First-principles data

ZnNi₉O₁₀ in P1̄, No. 2 by HSE06 -> ρ_calc 6.83 g cm⁻³, energy relative to competing phases 16 meV per atom
As₄Se₄ in P2₁/c, No. 14 by r²SCAN -> ρ_calc 4.36 g cm⁻³, energy relative to competing phases -3 meV per atom, cohesive energy per atom 2.82 eV/atom [experiment: density 4.811 g/cm³ (monoclinic)]
cubic HgTe in F4̄3m, No. 216 by r2SCAN+rVV10 -> ρ_calc 7.83 g cm⁻³, cohesive energy per atom 1.76 eV/atom, electronic DOS g(E_F) 0.005 per eV per atom [experiment: density 8.07 g/cm³ (coloradoite, natural mineral), cohesive energy 295 kJ/mol (heats of formation)]
La₃Ni₂O₇-2222 in Cmcm, No. 63 by r²SCAN -> ρ_calc 7.12 g cm⁻³, energy relative to competing phases -3 meV per atom